CdZn2S2Se (space group I-4m2) | PBEsol | unit-cell parameter a: 3.951 Å | cell parameter along the c axis: 16.95 Å | density ρ: 4.848 g/cm³ | average nearest-neighbor distance ⟨d_NN⟩: 2.387 Å